| Crystal | Functional | Elastic constant C33 [GPa] | Elastic constant C44 [GPa] | Elastic constant C66 [GPa] | observed |
|---|---|---|---|---|---|
| A15 trivanadium silicide | RPBE | 234 | 64.6 | 64.6 | C44 = 81 GPa (A15) |